compound; space group; experimental value; functional; shear modulus [GPa]; Young's modulus [GPa]; Poisson ratio; density [g/cm³]; hydrostatic bulk modulus [GPa]; universal anisotropy index
orthorhombic ordered W0.25Mo0.75Cr; Pmmm, #47; -; r²SCAN; 125; 320; 0.28; 10.3; 242; 0.31
cubic Tm2S3; Ia-3, #206; Tm2S3 (Ho2S3 type, P21/m): density = 6.27 g/cm³; r²SCAN; 31.3; 82.2; 0.31; 5.92; 73.5; 0.02
NaGe6As6; C2/m; -; r²SCAN; 14.7; 37.7; 0.28; 4.81; 25.9; 0.98
triclinic VW4Mo2; P-1, #2; -; r²SCAN; 136; 353; 0.30; 15; 289; 0.12